HSE06 predicts that P on Si's site next to interstitial H in 4H-SiC in P63mc (on the quasi-cubic site of Si, net spin 0 μB at charge +2 and 1 μB at charge +1, in a metastable form at charge +1) (remark: one charge is never the lowest (negative U); it has rearranged away from the named sites; the pair isn't bound at some charges) has a mass-weighted displacement ΔQ between the charge states (+2/+1) of 3.19 amu^½ Å and a largest displacement of an atom between the charge states (+2/+1) of 0.92 Å.